{"formula": "PtSi", "sg": "P63mc, #186", "xc": "r2SCAN", "remark": "doubtful: it includes the strain energy of another functional's geometry", "total-energy difference E − E_Pnma [meV atom⁻¹]": 275.9}